First-principles data

a monolayer of SnSe isostructural with SnS (+4% armchair strain, transverse lattice parameter fixed, optimized from a polar starting geometry) was studied in r2SCAN meta-GGA (remark: not checked against measurements), where its 2D normal stress along the armchair axis (tension positive, compression negative) equals 0.50 N/m and its 2D stress σ along the zigzag direction (σ > 0 for tension) equals 0.62 N/m.
Within r2SCAN meta-GGA, a monolayer of GeSe isostructural with SnS (+4% armchair strain, transverse lattice parameter fixed, optimized from a polar starting geometry) (remark: not checked against measurements) is found to have a 2D normal stress along the armchair axis (tension positive, compression negative) of 0.51 N/m and a 2D stress σ along the zigzag direction (σ > 0 for tension) of 0.59 N/m.